{"formula": "monoclinic Nb2CoRh", "sg": "C2/m", "xc": "r2SCAN+rVV10", "remark": "doubtful: the cell and its end members may not have kept one structure", "mixing enthalpy with respect to Pmma NbRh and Pmma NbCo [meV atom⁻¹]": 34.50}